Relaxed structures from a DFT study of these cases:
- C on O's site with added H near the interface of amorphous Al2O3 on amorphous InGaZnO4
- C on O's site near the interface of amorphous Al2O3 on amorphous InGaZnO4

They can include metastable forms and reference structures, such as a clean host or a free molecule. Learned potentials proposed many of the starting structures, and made any amorphous part.

A periodic cell (Al52CGa20HIn20O157Zn20, charge +7), relaxed in r2SCAN:
271
Lattice="11 0 0 0 11 0 0 0 25.6374" pbc="T T T"
Ga 8.246 3.684 0.258
O 7.504 9.412 0.324
O 0.246 9.856 0.252
In 2.564 3.856 0.423
O 5.495 7.081 0.428
Zn 6.915 0.219 0.701
Zn 3.552 0.433 0.668
Ga 5.634 5.246 1.014
In 10.858 6.059 1.042
In 9.379 9.043 1.048
O 5.868 3.237 1.136
O 8.894 5.248 1.085
In 3.487 7.423 1.171
O 1.323 7.627 1.225
O 3.779 5.269 1.452
O 9.069 2.608 1.57
Zn 10.948 2.817 1.58
O 0.438 0.916 1.744
O 3.129 2.111 1.702
O 3.272 9.793 1.709
Zn 1.403 9.604 1.834
O 0.959 4.386 2.07
O 5.721 0.25 2.4
O 8.71 10.595 2.425
Ga 5.552 2.093 2.472
O 9.63 7.43 2.516
O 6.361 5.639 2.807
Zn 8.351 5.854 2.873
Ga 10.29 0.298 3.018
O 4.238 7.687 3.179
Zn 8.687 2.908 3.39
O 0.267 9.647 3.438
Ga 2.747 1.993 3.48
In 4.185 9.899 3.567
O 6.984 2.163 3.715
Ga 1.648 4.849 3.658
O 4.484 2.761 3.859
Zn 4.986 4.732 3.857
Ga 10.698 7.848 3.941
O 1.04 6.543 4.034
In 7.307 10.932 4.058
O 2.773 0.412 4.424
O 10.016 1.52 4.37
O 9.35 4.464 4.36
In 5.973 7.385 4.367
O 1.587 3.111 4.498
Zn 2.876 7.135 4.464
O 3.236 5.182 4.638
O 5.913 9.468 4.634
O 7.908 6.965 4.945
Zn 1.328 9.942 5.017
O 2.923 8.895 5.235
Ga 5.838 2.486 5.324
Zn 10.73 3.358 5.323
O 8.718 10.084 5.438
O 6.15 4.322 5.517
O 10.72 8.149 5.744
O 6.797 1.036 5.91
In 8.173 5.113 5.944
O 4.989 6.86 6.217
In 9.746 0.633 6.325
In 2.775 3.854 6.299
O 4.232 2.22 6.363
Zn 2.824 0.715 6.46
In 8.689 8.303 6.532
O 0.869 4.671 6.714
O 0.768 10.811 6.662
Zn 0.359 6.564 6.777
O 9.891 2.655 6.982
In 3.85 8.363 7.033
O 9.391 6.404 7.319
Zn 5.621 5.337 7.372
O 4.218 10.526 7.461
In 6.445 10.826 7.501
O 1.731 7.809 7.709
O 2.142 2.142 7.819
O 7.43 4.511 7.838
O 7.004 8.824 7.792
Ga 0.828 9.434 7.9
O 4.047 4.206 8.022
O 8.476 0.499 8.065
Ga 4.264 2.317 8.258
In 8.136 2.617 8.418
In 0.425 3.399 8.448
O 6.065 1.824 8.595
O 10.101 9.21 8.596
Zn 8.685 5.577 8.949
O 4.051 8.408 9.157
O 5.38 6.066 9.265
O 1.928 10.082 9.322
Ga 3.887 10.287 9.344
O 9.613 3.966 9.511
In 6.184 7.981 9.535
Ga 3.725 5.173 9.605
Zn 1.655 1.013 9.69
O 10.825 1.57 9.748
O 1.896 4.409 9.748
Zn 2.158 7.889 9.741
In 9.447 0 9.847
O 3.771 1.217 9.772
O 8.248 7.103 10.131
Ga 9.869 8.057 10.064
O 5.729 10.221 10.082
Zn 6.282 1.129 10.439
O 0.402 7.153 10.353
O 8.129 1.627 10.511
O 4.611 3.722 10.821
O 3.057 6.413 10.918
In 9.716 2.719 11.315
In 1.038 5.452 11.343
O 9.684 9.481 11.273
Ga 3.662 2.025 11.536
O 1.962 1.52 11.62
H 7.158 4.244 11.813
O 3.467 9.242 11.856
C 4.607 4.267 12.02
Zn 7.674 6.59 11.973
Ga 4.186 7.422 12.002
O 5.988 7.888 11.995
Zn 5.23 10.091 12.018
O 5.219 1.253 12.191
O 10.77 4.131 12.273
O 7.916 4.623 12.276
O 5.243 5.278 12.345
O 10.14 1.239 12.824
O 3.8 3.651 12.842
Ga 0.974 1.219 13.123
Ga 9.902 9.025 13.059
O 8.385 7.862 13.256
O 0.643 8.236 13.299
Ga 2.352 9.158 13.357
O 1.236 5.524 13.612
O 3.369 7.225 13.599
O 6.377 10.315 13.594
Ga 6.125 1.18 13.851
O 7.545 2.34 13.89
Zn 3.216 5.225 13.901
Ga 6.764 8.528 13.87
Al 0.223 4.075 14.045
Al 7.989 4.059 14.027
O 1.577 10.743 13.963
O 1.207 2.642 14.213
Al 0.772 6.979 14.575
O 9.592 10.001 14.552
O 9.581 3.943 14.707
In 9.29 1.111 14.797
O 7.406 5.532 14.875
O 3.159 9.224 15.08
O 5.796 7.701 15.254
O 10.224 7.206 15.361
O 5.288 1.441 15.481
O 4.137 5.766 15.531
Al 3.672 7.561 15.498
O 3.052 3.538 15.848
Al 5.853 5.764 15.834
O 1.976 6.818 15.805
Al 2.025 10.421 15.77
Al 8.669 6.501 15.917
O 0.676 4.332 16.05
Al 9.909 8.957 15.975
Al 1.424 2.546 16.056
O 7.866 0.365 16.221
O 2.278 1.044 16.304
O 10.58 1.952 16.282
Al 2.374 5.129 16.34
O 8.253 8.254 16.286
Al 4.545 2.834 16.449
O 0.516 9.602 16.398
Al 6.121 0.353 16.629
Al 9.921 3.667 16.637
O 5.836 4.077 16.585
O 5.519 9.758 16.882
O 8.225 2.902 17.025
Al 6.594 8.269 16.962
O 8.984 5.208 17.058
O 6.711 6.386 17.306
O 3.969 7.649 17.392
Al 7.359 4.356 17.511
O 2.737 10.145 17.634
Al 8.136 1.33 17.731
O 4.227 1.985 17.944
Al 4.187 9.287 17.962
O 1.522 2.615 18.071
O 2.547 5.237 18.052
Al 2.613 1.055 18.194
Al 1 9.545 18.153
O 6.49 0.958 18.261
O 10.304 3.505 18.49
Al 2.838 6.888 18.588
O 10.24 9.076 18.621
O 1.434 7.92 18.666
O 6.765 8.452 18.726
O 0.914 0.229 18.831
O 9.388 0.829 18.799
Al 10.936 1.821 18.765
Al 1.165 4.301 18.79
O 0.116 5.722 18.928
Al 7.226 6.738 19.148
O 7.513 4.683 19.238
Al 9.459 5.027 19.273
O 8.952 6.804 19.341
Al 10.704 7.411 19.334
Al 5.122 1.511 19.474
O 4.547 9.343 19.679
Al 9.461 10.264 19.676
O 3.4 0.791 19.901
Al 6.315 9.667 20.014
O 3.536 6.69 20.192
O 1.874 4.199 20.448
O 6.028 6.306 20.374
O 0.449 1.905 20.5
O 5.989 2.792 20.452
O 7.984 10.014 20.489
O 5.821 0.336 20.703
Al 0.924 0.175 20.753
Al 6.188 4.555 20.776
O 1.929 9.691 20.788
O 9.769 4.673 20.978
Al 3.629 10.263 20.968
O 0.072 7.425 21.069
O 10.372 10.412 21.133
Al 2.935 5.395 21.208
Al 4.943 7.428 21.277
Al 1.288 2.951 21.564
O 6.228 8.703 21.583
O 4.397 4.5 21.695
Al 6.663 1.62 21.753
Al 1.615 8.136 21.809
Al 0.039 5.746 21.883
O 3.547 8.436 22.066
O 8.287 2.316 22.239
Al 7.662 9.588 22.184
O 7.182 4.802 22.298
O 1.815 6.269 22.253
Al 8.868 4.156 22.423
O 1.016 0.416 22.554
O 2.674 2.404 22.551
O 0.413 3.951 22.669
O 3.928 10.956 22.688
Al 4.165 3.244 22.893
Al 10.609 10.207 22.908
O 7.067 0.082 23.024
O 5.603 2.232 23.112
O 9.738 5.877 23.142
O 5.072 6.686 23.078
O 9.088 9.037 23.052
Al 2.496 0.784 23.308
O 0.77 8.834 23.315
Al 6.517 5.788 23.613
Al 4.081 8.055 23.697
Al 5.388 10.915 23.718
Al 9.232 7.407 23.781
Al 8.674 1.637 23.85
O 10.008 0.498 24.214
O 9.307 3.473 24.235
O 7.511 7.164 24.194
Al 0.081 3.872 24.345
O 5.324 9.203 24.299
O 4.084 3.464 24.658
O 2.799 7.986 24.858
O 2.166 0.436 24.969
Al 5.723 2.63 24.991
O 6.59 4.615 25
Al 1.012 8.342 25.034
O 7.484 1.931 25.173
O 0.987 5.112 25.182
O 10.23 7.614 25.247
Al 6.497 8.227 25.202
O 5.197 0.808 25.274
O 0.66 2.53 25.347
Al 0.456 0.685 25.481

A periodic cell (Al52CGa20HIn20O157Zn20, charge +7), relaxed in r2SCAN:
271
Lattice="11 0 0 0 11 0 0 0 25.6374" pbc="T T T"
Ga 8.25 3.691 0.239
O 7.496 9.412 0.322
O 0.242 9.855 0.251
In 2.566 3.863 0.429
O 5.484 7.084 0.408
Zn 6.9 0.218 0.69
Zn 3.533 0.453 0.669
Ga 5.64 5.253 0.995
In 10.861 6.064 1.043
In 9.373 9.043 1.04
O 5.858 3.24 1.129
O 8.897 5.256 1.074
In 3.485 7.425 1.169
O 1.327 7.628 1.222
O 9.076 2.612 1.545
O 3.789 5.267 1.472
Zn 10.958 2.821 1.574
O 0.426 0.914 1.738
O 3.096 2.125 1.714
O 3.264 9.814 1.717
Zn 1.396 9.599 1.834
O 0.959 4.394 2.089
O 5.724 0.261 2.402
O 8.707 10.583 2.432
Ga 5.565 2.103 2.473
O 9.647 7.444 2.518
O 6.366 5.659 2.778
Zn 8.355 5.879 2.854
Ga 10.287 0.289 3.012
O 4.236 7.689 3.171
Zn 8.681 2.926 3.353
Ga 2.754 2.033 3.501
O 0.285 9.659 3.46
In 4.199 9.909 3.56
O 6.994 2.178 3.712
Ga 1.627 4.871 3.686
Zn 4.942 4.761 3.802
O 4.491 2.781 3.852
Ga 10.695 7.869 3.963
O 1.039 6.568 4.055
In 7.309 10.951 4.067
O 9.393 4.463 4.321
In 5.995 7.383 4.325
O 10.005 1.495 4.371
O 2.814 0.46 4.459
O 1.584 3.139 4.542
Zn 2.878 7.159 4.477
O 5.926 9.463 4.62
O 3.22 5.2 4.668
O 7.929 6.967 4.92
Zn 1.375 10.014 5.01
O 2.949 8.929 5.223
Ga 5.843 2.543 5.319
Zn 10.716 3.265 5.252
O 6.166 4.381 5.432
O 8.695 10.096 5.458
O 10.697 8.15 5.769
O 6.756 1.063 5.904
In 8.233 5.11 5.91
O 4.999 6.88 6.181
In 9.75 0.614 6.356
O 4.263 2.37 6.408
In 2.752 3.93 6.383
Zn 2.89 0.789 6.473
In 8.673 8.304 6.538
O 0.784 10.841 6.662
Zn 0.335 6.585 6.82
O 9.851 2.669 6.923
O 0.879 4.712 6.873
In 3.913 8.409 7.009
Zn 5.667 5.353 7.236
O 9.352 6.407 7.342
O 4.244 10.558 7.471
In 6.464 10.863 7.51
O 7.411 4.463 7.734
O 1.771 7.837 7.671
O 2.199 2.191 7.835
O 7.025 8.867 7.807
Ga 0.859 9.456 7.889
O 8.48 0.514 8.092
O 4.062 4.324 8.17
Ga 4.242 2.384 8.317
In 8.089 2.609 8.43
In 0.268 3.333 8.443
O 6.036 1.845 8.625
O 10.151 9.238 8.61
Zn 8.524 5.589 8.948
O 4.142 8.364 9.134
O 5.844 6.133 9.236
O 1.99 10.069 9.309
Ga 3.92 10.267 9.351
O 9.46 3.951 9.521
O 10.873 1.553 9.627
In 6.34 8.112 9.646
Zn 1.68 0.99 9.653
Ga 4.314 5.31 9.706
Zn 2.249 7.841 9.654
O 3.778 1.224 9.818
In 9.491 0.07 9.914
O 1.614 4.037 10.045
Ga 9.959 8.083 10.066
O 5.731 10.234 10.108
O 8.359 7.128 10.189
O 0.506 7.151 10.317
Zn 6.268 1.139 10.469
O 8.11 1.592 10.534
H 1.538 3.265 10.648
O 3.169 6.304 10.802
O 4.729 3.76 10.863
O 9.768 9.499 11.281
In 1.024 5.526 11.438
In 9.325 2.983 11.49
O 1.93 1.668 11.59
Ga 3.685 1.99 11.598
O 3.419 9.21 11.819
Zn 7.902 6.351 11.995
Ga 4.17 7.407 12.003
O 5.946 7.94 11.974
C 4.696 4.263 12.081
Zn 5.195 10.059 12.056
O 5.213 1.189 12.223
O 10.832 4.09 12.279
O 7.995 4.499 12.312
O 5.227 5.324 12.42
O 10.063 1.317 12.792
O 3.926 3.574 12.884
Ga 0.891 1.268 13.06
Ga 9.873 9.003 13.06
O 8.381 7.817 13.2
O 0.618 8.2 13.284
Ga 2.29 9.166 13.308
O 1.245 5.509 13.644
O 3.32 7.171 13.565
O 6.381 10.273 13.608
Ga 6.746 8.458 13.799
Ga 6.15 1.135 13.872
O 7.556 2.298 13.938
Zn 3.231 5.146 13.923
O 1.543 10.775 13.886
Al 7.97 4.054 14.012
Al 0.202 4.061 14.06
O 1.19 2.629 14.218
O 9.575 9.991 14.543
Al 0.768 6.977 14.595
O 9.565 3.919 14.738
In 9.282 1.109 14.797
O 7.399 5.525 14.89
O 3.115 9.214 15.019
O 5.775 7.683 15.223
O 10.214 7.199 15.364
O 5.283 1.42 15.485
O 4.122 5.765 15.533
Al 3.656 7.558 15.473
Al 2.004 10.432 15.719
O 3.049 3.539 15.825
Al 5.842 5.76 15.828
O 1.968 6.823 15.821
Al 8.66 6.486 15.919
Al 9.886 8.956 15.977
Al 1.413 2.539 16.052
O 0.672 4.327 16.054
O 7.866 0.345 16.236
O 2.277 1.041 16.279
O 10.574 1.937 16.302
Al 2.368 5.128 16.341
O 8.238 8.237 16.276
Al 4.54 2.821 16.435
O 0.507 9.605 16.363
Al 6.119 0.334 16.63
Al 9.904 3.654 16.639
O 5.823 4.07 16.579
Al 6.578 8.262 16.941
O 5.501 9.744 16.858
O 8.211 2.891 17.047
O 8.972 5.201 17.074
O 6.689 6.385 17.305
O 3.958 7.65 17.375
Al 7.341 4.349 17.51
O 2.731 10.141 17.603
Al 8.124 1.316 17.74
O 4.221 1.98 17.933
Al 4.176 9.284 17.949
O 1.524 2.608 18.056
O 2.542 5.232 18.052
Al 0.996 9.545 18.118
Al 2.609 1.046 18.175
O 6.477 0.928 18.27
O 10.307 3.503 18.488
Al 2.829 6.889 18.574
O 10.228 9.075 18.585
Al 10.933 1.813 18.742
O 1.427 7.926 18.652
O 6.759 8.459 18.709
O 0.91 0.22 18.812
O 9.384 0.825 18.801
Al 1.152 4.296 18.779
O 0.109 5.726 18.912
Al 7.215 6.745 19.137
O 7.499 4.684 19.237
Al 9.45 5.032 19.255
O 8.942 6.81 19.333
Al 10.698 7.414 19.317
Al 5.11 1.507 19.468
O 4.54 9.346 19.665
Al 9.457 10.255 19.661
O 3.389 0.79 19.889
Al 6.309 9.672 19.999
O 3.526 6.693 20.18
O 5.98 2.79 20.444
O 1.861 4.199 20.44
O 6.02 6.31 20.367
O 0.449 1.898 20.481
O 7.977 10.022 20.479
Al 0.922 0.17 20.736
O 5.802 0.334 20.709
Al 6.187 4.556 20.761
O 1.933 9.692 20.786
O 9.763 4.678 20.963
Al 3.631 10.269 20.96
O 0.07 7.428 21.053
O 10.375 10.395 21.115
Al 2.927 5.394 21.194
Al 4.936 7.429 21.268
Al 1.278 2.947 21.553
O 6.223 8.706 21.571
Al 6.653 1.623 21.746
O 4.389 4.502 21.686
Al 1.613 8.136 21.797
Al 0.033 5.748 21.866
O 3.544 8.432 22.061
O 8.28 2.315 22.231
O 1.808 6.267 22.243
Al 7.654 9.591 22.173
O 7.18 4.801 22.287
Al 8.868 4.154 22.409
O 1.004 0.419 22.542
O 2.664 2.406 22.547
O 0.4 3.946 22.658
O 3.917 10.957 22.685
Al 4.155 3.249 22.887
Al 10.605 10.206 22.893
O 7.063 0.085 23.021
O 9.082 9.039 23.042
O 5.592 2.232 23.108
O 9.738 5.879 23.131
O 5.072 6.687 23.072
Al 2.484 0.785 23.299
O 0.766 8.834 23.307
Al 6.518 5.791 23.599
Al 4.079 8.055 23.691
Al 5.379 10.921 23.711
Al 8.663 1.631 23.84
Al 9.232 7.409 23.772
O 10 0.494 24.206
O 9.304 3.474 24.224
O 7.512 7.165 24.186
Al 0.079 3.871 24.337
O 5.321 9.208 24.289
O 4.079 3.473 24.655
O 2.797 7.988 24.855
O 2.156 0.437 24.962
Al 5.716 2.63 24.985
O 6.593 4.618 24.992
Al 1.01 8.346 25.025
O 7.476 1.933 25.166
O 0.987 5.106 25.185
O 10.23 7.614 25.241
Al 6.493 8.23 25.188
O 5.184 0.811 25.273
O 0.654 2.53 25.341
Al 0.446 0.685 25.474

A periodic cell (Al52CGa20HIn20O157Zn20, charge +7), relaxed in r2SCAN:
271
Lattice="11 0 0 0 11 0 0 0 25.6374" pbc="T T T"
Ga 8.242 3.679 0.262
O 7.504 9.405 0.331
O 0.243 9.851 0.256
In 2.561 3.858 0.419
O 5.493 7.079 0.427
Zn 6.903 0.208 0.701
Zn 3.543 0.443 0.671
Ga 5.634 5.245 1.012
In 10.854 6.057 1.039
O 5.872 3.234 1.139
O 8.888 5.249 1.08
In 9.379 9.039 1.06
In 3.485 7.422 1.174
O 1.323 7.623 1.224
O 3.779 5.267 1.452
O 9.067 2.61 1.577
Zn 10.949 2.815 1.583
O 0.425 0.912 1.748
O 3.102 2.121 1.694
O 3.27 9.799 1.708
Zn 1.402 9.6 1.838
O 0.949 4.395 2.073
O 5.729 0.251 2.403
O 8.714 10.582 2.45
Ga 5.58 2.092 2.482
O 9.637 7.425 2.527
O 6.364 5.643 2.805
Zn 8.357 5.846 2.874
Ga 10.291 0.296 3.035
O 4.23 7.691 3.182
Zn 8.7 2.904 3.401
O 0.274 9.646 3.449
Ga 2.752 2.008 3.476
In 4.187 9.9 3.564
O 6.998 2.154 3.735
Ga 1.648 4.864 3.656
O 4.495 2.76 3.85
Zn 4.986 4.732 3.853
Ga 10.702 7.85 3.955
O 1.052 6.555 4.059
In 7.313 10.931 4.084
O 2.779 0.421 4.413
O 10.018 1.52 4.389
O 9.352 4.473 4.359
In 5.978 7.389 4.354
O 1.585 3.122 4.497
Zn 2.896 7.141 4.505
O 3.238 5.18 4.636
O 5.913 9.47 4.631
O 7.905 6.976 4.961
Zn 1.332 9.951 5.028
Ga 5.851 2.492 5.333
Zn 10.731 3.363 5.332
O 2.934 8.914 5.257
O 6.157 4.331 5.507
O 8.714 10.096 5.474
O 10.715 8.159 5.76
O 6.802 1.043 5.945
In 8.179 5.119 5.948
O 4.964 6.871 6.19
In 2.762 3.861 6.298
Zn 2.865 0.717 6.426
In 9.736 0.652 6.359
O 4.245 2.234 6.356
In 8.678 8.313 6.555
O 0.858 4.68 6.728
O 0.762 10.824 6.668
Zn 0.354 6.572 6.782
O 9.868 2.688 6.992
In 3.877 8.385 7.055
Zn 5.613 5.358 7.346
O 9.383 6.415 7.33
O 4.218 10.559 7.487
In 6.46 10.845 7.557
O 1.734 7.815 7.718
O 2.145 2.16 7.77
O 7.413 4.522 7.835
O 6.986 8.831 7.825
Ga 0.811 9.431 7.886
O 4.045 4.218 8.004
O 8.488 0.527 8.117
Ga 4.263 2.336 8.25
In 8.121 2.642 8.444
In 0.382 3.441 8.477
O 6.037 1.835 8.636
O 10.095 9.241 8.601
Zn 8.638 5.608 8.953
O 5.356 6.11 9.216
O 4.051 8.433 9.18
O 1.917 10.102 9.313
Ga 3.876 10.307 9.364
Zn 1.649 1.048 9.463
O 9.584 4.018 9.542
Ga 3.731 5.199 9.578
In 6.197 7.995 9.597
O 10.88 1.639 9.74
O 1.916 4.409 9.741
Zn 2.15 7.918 9.738
O 3.675 1.267 9.806
In 9.512 0.098 9.915
Ga 9.847 8.1 10.065
O 5.696 10.282 10.088
O 8.244 7.12 10.158
O 0.383 7.181 10.361
Zn 6.294 1.153 10.484
O 8.127 1.653 10.525
O 4.667 3.778 10.793
O 3.049 6.423 10.905
In 1.041 5.49 11.321
O 9.704 9.519 11.282
Ga 3.7 2.151 11.505
In 9.435 2.97 11.459
O 1.88 1.851 11.677
H 1.345 2.71 11.653
O 3.406 9.261 11.836
C 4.721 4.352 11.987
Zn 7.848 6.375 11.991
Ga 4.17 7.455 11.967
O 5.939 7.979 11.953
Zn 5.181 10.106 12.023
O 5.158 1.264 12.206
O 0.181 3.803 12.159
O 8.21 4.54 12.297
O 5.367 5.352 12.281
O 10.069 1.288 12.82
O 3.9 3.747 12.825
Ga 9.865 9.006 13.057
Ga 0.862 1.183 13.188
O 8.36 7.837 13.199
O 0.613 8.221 13.317
Ga 2.321 9.117 13.35
O 1.164 5.53 13.59
O 3.36 7.222 13.567
O 6.358 10.318 13.581
Ga 6.724 8.498 13.777
Ga 6.109 1.181 13.853
O 7.537 2.324 13.916
Zn 3.187 5.258 13.86
O 1.604 10.741 13.923
Al 0.283 4.012 14.036
Al 8.026 4.06 13.977
O 1.25 2.579 14.26
O 9.594 10.005 14.542
Al 0.731 6.963 14.596
O 9.63 3.87 14.667
In 9.242 1.12 14.814
O 7.418 5.508 14.86
O 3.141 9.2 15.066
O 5.789 7.691 15.214
O 10.196 7.201 15.381
O 5.286 1.426 15.492
O 4.139 5.747 15.498
Al 3.679 7.545 15.485
Al 5.861 5.74 15.801
O 1.98 6.788 15.779
Al 2.031 10.401 15.771
O 3.065 3.514 15.862
Al 8.633 6.502 15.944
O 0.694 4.308 16.043
Al 9.894 8.962 15.97
Al 1.442 2.519 16.09
O 7.863 0.327 16.24
O 2.294 1.015 16.317
O 10.59 1.918 16.3
Al 2.393 5.106 16.333
O 8.246 8.268 16.286
O 0.514 9.592 16.386
Al 4.555 2.817 16.46
Al 6.117 0.332 16.631
Al 9.936 3.641 16.619
O 5.837 4.068 16.589
Al 6.586 8.269 16.933
O 5.5 9.743 16.869
O 8.234 2.866 17.011
O 8.99 5.173 17.034
O 6.74 6.386 17.259
O 3.968 7.624 17.381
Al 7.371 4.322 17.491
O 2.736 10.112 17.635
Al 8.133 1.303 17.741
O 4.228 1.97 17.956
O 2.547 5.22 18.046
Al 4.187 9.259 17.965
O 1.53 2.595 18.073
Al 0.998 9.528 18.146
Al 2.619 1.029 18.203
O 6.485 0.935 18.266
O 10.309 3.489 18.481
Al 2.834 6.869 18.582
O 10.241 9.065 18.617
O 1.43 7.9 18.653
O 6.745 8.435 18.707
O 0.916 0.211 18.827
O 9.386 0.812 18.808
Al 10.935 1.802 18.753
Al 1.165 4.285 18.786
O 0.116 5.705 18.926
Al 7.22 6.723 19.123
O 7.51 4.67 19.215
Al 9.457 5.011 19.26
O 8.948 6.789 19.309
Al 10.701 7.396 19.323
Al 5.122 1.492 19.481
O 4.543 9.322 19.682
Al 9.461 10.245 19.677
O 3.4 0.766 19.907
Al 6.312 9.648 20.009
O 3.531 6.676 20.187
O 1.871 4.185 20.446
O 6.025 6.292 20.357
O 0.448 1.891 20.492
O 5.99 2.778 20.452
O 7.983 9.983 20.482
Al 0.92 0.161 20.75
O 5.827 0.32 20.705
Al 6.184 4.543 20.768
O 1.919 9.671 20.785
O 9.757 4.667 20.97
Al 3.62 10.235 20.975
O 0.062 7.413 21.06
O 10.368 10.401 21.135
Al 2.93 5.382 21.205
Al 4.941 7.413 21.269
Al 1.282 2.937 21.562
O 6.226 8.686 21.58
O 4.394 4.488 21.69
Al 6.664 1.607 21.755
Al 1.604 8.122 21.807
Al 0.029 5.735 21.875
O 3.544 8.426 22.062
O 8.286 2.306 22.241
O 1.806 6.257 22.246
Al 7.657 9.574 22.182
O 7.177 4.794 22.292
Al 8.864 4.146 22.42
O 1.014 0.405 22.55
O 2.668 2.397 22.552
O 0.398 3.936 22.662
O 3.922 10.944 22.69
Al 4.163 3.235 22.892
Al 10.605 10.199 22.909
O 7.065 0.071 23.021
O 5.6 2.219 23.112
O 9.735 5.869 23.139
O 5.068 6.675 23.072
O 9.084 9.029 23.053
Al 2.492 0.776 23.307
O 0.764 8.822 23.314
Al 6.514 5.78 23.609
Al 4.081 8.048 23.693
Al 5.385 10.91 23.717
Al 9.23 7.399 23.783
Al 8.673 1.632 23.854
O 10.006 0.491 24.214
O 9.301 3.468 24.236
O 7.508 7.156 24.192
Al 0.075 3.865 24.342
O 5.326 9.196 24.295
O 4.083 3.458 24.657
O 2.799 7.981 24.856
O 2.159 0.433 24.969
Al 5.721 2.624 24.992
O 6.585 4.608 24.998
Al 1.011 8.338 25.035
O 7.481 1.923 25.176
O 0.983 5.106 25.176
Al 6.498 8.222 25.202
O 5.192 0.802 25.275
O 0.65 2.526 25.348
O 10.226 7.61 25.25
Al 0.45 0.681 25.485
